With RPBE, we obtain for orthorhombic potassium triniobate in Cmcm (remark: the highest of several in any direction) a longitudinal optical phonon frequency at the Γ point of 950 cm⁻¹.
Calculations on 2H-tin disulfide with RPBE (remark: it relaxed far from the starting structure; the highest of several in any direction) yield a longitudinal optical phonon frequency at the Γ point of 336 cm⁻¹.
With r2SCAN, we obtain for CdSiP2 in I-42d (remark: the highest of several in any direction) a longitudinal optical phonon frequency at the Γ point of 503 cm⁻¹.
With revPBE+D3, we obtain for orthorhombic antimony selenoiodide in Pnma (remark: the highest of several in any direction) a longitudinal optical phonon frequency at the Γ point of 212 cm⁻¹.
In the lab, YbS (Fm-3m) shows a zone-centre LO phonon of 276 cm⁻¹ (77 K, IR). Calculations on NaCl-type ytterbium monosulfide with r²SCAN-L (remark: the same as its TO mode, since it is a metal in this method) yield a longitudinal optical phonon frequency at the Γ point of 222 cm⁻¹.
With RPBE, we obtain for chalcopyrite ZnGeP2 in I-42d (remark: the highest of several in any direction) a longitudinal optical phonon frequency at the Γ point of 372 cm⁻¹.
With r²SCAN+rVV10, we obtain for 1T-platinum disulfide (remark: the highest of several in any direction) a longitudinal optical phonon frequency at the Γ point of 328 cm⁻¹.
Calculations on tetragonal strontium molybdate with B3LYP (remark: the highest of several in any direction) yield a longitudinal optical phonon frequency at the Γ point of 920 cm⁻¹.
With revPBE, we obtain for Cr2O3 in R-3c (remark: the highest of several in any direction) a longitudinal optical phonon frequency at the Γ point of 629 cm⁻¹.
With HSEsol, we obtain for ZrSnS3 in Pnma (remark: the highest of several in any direction) a longitudinal optical phonon frequency at the Γ point of 350 cm⁻¹.
Calculations on monoclinic iron phosphorus trisulfide in C2/m with PBE+D3 (remark: D3 may have made this false; the highest of several in any direction) yield a longitudinal optical phonon frequency at the Γ point of 566 cm⁻¹.
Calculations on trigonal bismuth telluroiodide in P3m1 with LDA (remark: the highest of several in any direction) yield a longitudinal optical phonon frequency at the Γ point of 154 cm⁻¹.